Calculated properties

orthorhombic Na3LiO4 (space group Amm2, orthorhombic)
functional: GGA-PBEsol
energy of mixing ΔE_mix (reference states: LiO and NaO, both in space group P42/mnm): 23.14 meV atom⁻¹

orthorhombic NaLiO2 (space group Cmmm, orthorhombic)
functional: LDA
remark: doubtful: it includes the strain energy of another functional's geometry
energy of mixing ΔE_mix (reference states: LiO and NaO, both in space group P42/mnm): 15.69 meV atom⁻¹